First-principles data

* 3-hexyne adsorbed on amorphous SiO2 with 4.1 OH per nm², 0.69 intact molecules per nm²: r²SCAN+rVV10 (remark: one small patch, and a learned potential made the glass; the surface is metastable, as it has a lower form) shortest nonbonded distance from C of the adsorbed species to H of the substrate surface 2.14 Å